First-principles data

With r2SCAN, we obtain for Ge32PSe31 (space group Pm-3m) a total magnetic moment per atom of 0.0 μ_B/atom.

With r2SCAN, we obtain for CuAl₂₄B₇N₃₂ (space group P1) (remark: the magnetic order is undecided) a total magnetic moment per atom of 0.0 μ_B/atom.